First-principles data

| formula | symmetry | system | theory | energy of formation [eV] |
|---|---|---|---|---|
| CrAsTe | P213 | neutral arsenic antisite on the chromium site, 24-atom host supercell, chemical potentials taken from the elemental phases | DFT (PBEsol) | 0.72 |